Computed values

We ran r²SCAN+rVV10 on a C atom (in a molecule with no bond to the surface; bonded to 3 H and N; one of 8 alike) of intact adsorbed Mo(NMe2)4 on amorphous SiO2 with 4.1 OH per nm² (coverage 0.69 per nm²) (remark: one small patch, and a learned potential made the glass; the surface is metastable, as it has a lower form; at best metastable, as a reacted form is lower) and found that its minimum C–H bond length is 1.09 Å, its length of the longest carbon–hydrogen bond is 1.10 Å, its d_C-N is 1.47 Å and its height z (z = 0 at the top heavy atom of the adsorbate-free surface) is 0.3 Å. When a C atom (bonded to 2 H, O and C) of intact adsorbed BuOH on uncovered (0001) face of ruthenium (adsorbed at a surface density of 0.99 × 10¹⁴ per cm²) is calculated with r²SCAN+rVV10, the minimum C–H bond length is 1.09 Å, the length of the longest carbon–hydrogen bond is 1.10 Å, the d_C-O is 1.45 Å, the bond distance R(C–C) is 1.51 Å and the height z (z = 0 at the top heavy atom of the adsorbate-free surface) is 3.2 Å. We ran r²SCAN+rVV10 on a C atom (bonded to 3 H and Pt, and to 2 Mo of the surface) of intact adsorbed Pt(MeCp)Me3 on uncovered (110) face of molybdenum (adsorbed at a surface density of 0.89 × 10¹⁴ per cm²) (remark: partly dissociated, with a bond stretched by over 18%) and found that its minimum C–H bond length is 1.09 Å, its length of the longest carbon–hydrogen bond is 1.17 Å, its d_C-Pt is 2.12 Å, its shortest C–Mo bond length to the surface is 2.54 Å, its longest C–Mo bond length to the surface is 2.58 Å and its height z (z = 0 at the top heavy atom of the adsorbate-free surface) is 2.2 Å. We ran r²SCAN+rVV10 on a C atom (in C2H5; bonded to 2 H and C, and to Si of the surface) of reacted AlEt3 (split into C4H10Al (on Si) and C2H5 (on Si)) on bare (100)-oriented silicon surface with asymmetric dimers in a primitive (2×2) pattern (adsorbed at a surface density of 0.85 × 10¹⁴ per cm²) (remark: other products may be lower) and found that its minimum C–H bond length is 1.09 Å, its length of the longest carbon–hydrogen bond is 1.10 Å, its bond distance R(C–C) is 1.53 Å, its C–Si bond length to the surface is 1.89 Å and its height z (z = 0 at the top heavy atom of the adsorbate-free surface) is 1.5 Å. We ran r²SCAN+rVV10 on a C atom (bonded to 2 H, N and C; one of 4 alike) of intact adsorbed SiH2(NEt2)2 on bare α-Al2O3(0001) (coverage 0.73 per nm²) (remark: partly dissociated, with a bond stretched by over 18%) and found that its minimum C–H bond length is 1.09 Å, its length of the longest carbon–hydrogen bond is 1.10 Å, its d_C-N is 1.49 Å, its bond distance R(C–C) is 1.52 Å and its height z (z = 0 at the top heavy atom of the adsorbate-free surface) is 2.8 Å. When a C atom (bonded to 2 H and 2 C) of intact adsorbed EtCOOH on amorphous HfO2 with 6.7 OH groups/nm² (adsorbed at a surface density of 0.84 × 10¹⁴ per cm²) is calculated with r²SCAN+rVV10 (remark: one small patch, and a learned potential made the glass), the minimum C–H bond length is 1.09 Å, the length of the longest carbon–hydrogen bond is 1.10 Å, the shortest C–C bond length is 1.50 Å, the longest C–C bond is 1.52 Å and the height z (z = 0 at the top heavy atom of the adsorbate-free surface) is -0.3 Å.